DFT results

Calculations on NiAs-type IrSn (at 3 gigapascals) with optB86b-vdW yield a lowest Γ-point phonon frequency excluding acoustic modes (imaginary reported as negative) of 105.8 1/cm. With LDA+U, we obtain for CsErS₂ (space group R-3m, #166) (+1.2% equibiaxial strain in (0001)) a net spin moment of 0.75 μB per atom. With MACE-MPA-0 (machine-learned potential), we obtain for PdPtAgGa (space group I4/mmm, #139) (+1% equibiaxial strain in (001)) a lowest Γ-point phonon frequency excluding acoustic modes (imaginary reported as negative) of 66.42 1/cm. With HSE06, we obtain for ZrNiAuAl (space group P-3m1, #164) a density of states within about 0.2 eV of the Fermi energy of 0.377 states/eV per atom, a VRH shear modulus G of 72.17 GPa, a Young's modulus (Voigt–Reuss–Hill average) of 187.1 GPa, an elastic stiffness constant C11 of 261.8 GPa, an elastic stiffness constant C12 of 108.6 GPa and an elastic stiffness constant C13 of 94.13 GPa. Calculations on Au₂HgSnSeTe₃ (space group Cm, #8) with PBEsol yield a volumetric mass density of 7.841 g/cm^3, a mean NN distance of 2.642 Å, a lattice constant a of 8.973 Å, a b-axis length of 8.963 Å, a unit-cell parameter c of 7.619 Å and a cell angle beta (conventional cell) of 125.7 deg. Calculations on In2Ga2As3Sb (space group Amm2) (on the lattice of In2Ga2P3Sb) with PET-MAD-S 1.6 (machine-learned potential) (remark: without LO-TO splitting) yield a top zone-centre optical mode of 262 1/cm. Calculations on Mo2Ru2CN (space group Pm) with HISS yield a volume per atom of 11.1 Å³ per atom. Calculations on A15 Nb₃Au with HSE06 yield an enthalpy of formation of -0.10 eV atom⁻¹.